When an N atom (bonded to 2 C and Ta; one of 3 alike) of intact adsorbed Ta(NMe2)5 on bare monoclinic HfO2(-111) (coverage 0.76 per nm²) is calculated with PBEsol ΔSCF on r²SCAN+rVV10 geometries (remark: not checked against measurements; partly dissociated, with a bond stretched by over 18%), the core-level N 1s binding-energy shift relative to N bonded to 2 C and Ta in gaseous Ta(NMe2)5, a mean over 5 such atoms is 0.38 eV. We ran PBEsol ΔSCF on r²SCAN+rVV10 geometries on an N atom (bonded to 2 C and Zr; N-C 1.44 to 1.45 Å, N-Zr 2.05 Å) of intact adsorbed Zr(NMe2)4 on pristine copper (111) substrate (θ = 0.67 nm⁻²) (remark: not checked against measurements) and found that its N 1s XPS chemical shift vs. N bonded to 2 C and Zr in gas-phase Zr[N(CH3)2]4 (adsorbate-free surface work function added) is -0.04 eV. When an N atom (bonded to 4 Ga at 1.93 to 1.97 Å; 3.2 Å from the defect's centre; 5.9 Å into the GaN from the interface at the N face (000-1) of GaN) at an N vacancy (charge -1; 6.0 Å into the GaN from the interface at the N face (000-1) of GaN) in a stack of Si3N4 on polar GaN surfaces is calculated with r²SCAN ΔSCF on HSE06 geometries (remark: atoms' shifts narrowly missed their lab check; one small model of the interface), the change in the same atom's N 1s binding energy on introducing the defect is -0.62 eV. When an N atom (in C8H20N2OTa; bonded to C and Ta; accepting an H bond from O) of the adsorbed product of the step O-Ta(NtBu)(NEt2)2* + H2O → O-Ta(NtBu)(NEt2)(OH)* + HNEt2 (earlier: Ta(NtBu)(NEt2)3 binds at O-H and loses NEt2 as HNEt2) on hydroxylated hexagonal La2O3(0001) surface at a coverage of 10.0 OH nm⁻² (θ = 0.83 nm⁻²) is calculated with PBEsol ΔSCF on r²SCAN+rVV10 geometries (remark: not checked against measurements; one of several forms of this termination; the surface is metastable, as it has a lower form; the product may have lower forms; a little less sure, as it converged slowly), the core-level N 1s binding-energy shift (relative to N bonded to C and Ta in gaseous Ta(NtBu)(NEt2)3) is -1.72 eV. When an N atom (in H5N2Si; bonded to 2 H and N; accepting an H bond from O, donating an H bond to O) of the adsorbed product of the step O-SiH3* + N2H4 → O-SiH2(NHNH2)* + H2 (earlier: SiH3(NiPr2) binds at O-H and loses NiPr2 as HNiPr2) on low-cristobalite SiO2 (101) facet terminated by single silanols at 4.9/nm² (θ = 0.61 nm⁻²) is calculated with r²SCAN ΔSCF on r²SCAN+rVV10 geometries (remark: not checked against measurements; the product may have lower forms), the N 1s core-level shift with respect to N bound to 2 H and another N in gaseous N2H4 is 0.32 eV, the N 1s BE shift due to initial-state effects (ref. N bound to 2 H and N in N2H4 vapour) is 1.55 eV and the final-state contribution to the N 1s core-level shift relative to N bonded to 2 H and N in gas-phase N2H4 is -1.23 eV. We ran r²SCAN ΔSCF on HSE06 geometries on an N atom (bonded to 1 H at 1.01 Å and 2 Si at 1.70 to 1.74 Å; 5.1 Å from the defect's centre; 2.9 Å into the amorphous Si3N4 from the other interface) at an N vacancy (charge -3; 5.8 Å into the amorphous Si3N4 from the interface) in a stack of SiO2/Si3N4 interface (remark: atoms' shifts narrowly missed their lab check; one small model of the interface; atoms move off their sites; a lower structure may be missing) and found that its change in the same atom's N 1s binding energy on introducing the defect is -0.67 eV. When an N atom (bonded to 2 C and Sn; N-C 1.44 Å, N-Sn 2.04 Å) of intact adsorbed Sn(NMe2)4 on bare (0001)-oriented β-Si3N4 surface (θ = 0.67 nm⁻²) is calculated with PBEsol ΔSCF on r²SCAN+rVV10 geometries (remark: not checked against measurements; the surface is metastable, as it has a lower form), the shift in N 1s binding energy from that of N bonded to 2 C and Sn in tetrakis(dimethylamido)tin(IV) vapour is 0.60 eV. We ran PBEsol ΔSCF on HSE06 geometries on an N atom (bonded to 3 Ga at 1.84 Å; 2.1 Å from the defect's centre; 6.1 Å into the GaN from the interface at the N face (000-1) of GaN) at a Ga vacancy (charge -3; 6.1 Å into the GaN from the interface at the Ga face (0001) of GaN) in a stack of Al2O3-on-GaN heterostructure with (0001) substrate orientation (remark: atoms' shifts narrowly missed their lab check; one small model of the interface; the glass has partly ordered) and found that its N 1s XPS peak shift towards higher binding energy from the mean peak position inside defect-free GaN is -2.41 eV, its initial-state contribution to the N 1s core-level shift relative to the mean line position inside defect-free GaN is -2.47 eV and its core-hole relaxation part of the N 1s chemical shift with respect to the mean line inside the defect-free GaN is 0.06 eV.